First-principles data

| Compound | Case | Functional | Remark | ¹⁷O quadrupole coupling constant (C_Q) [MHz] | Quadrupolar asymmetry |
|---|---|---|---|---|---|
| low-density a-InGaZnO4 (ρ = 4.75 g/cm³) | O atom (bonded to 1 In, 1 Ga and 1 Zn at 1.80 to 2.08 Å), undefected host, quenched structure no. 4 | r2SCAN | such values missed their lab check; a learned potential made the glass | 4.89 | 0.19 |